Calculated properties

[PBEsol+DMFT] orthorhombic RuCo₄Al₅ (space group #65): largest persistent d-electron local moment in the paramagnet = 0.104 μB, maximum instantaneous local moment of a d shell = 1.327 μB, quasiparticle mass renormalisation = 1.335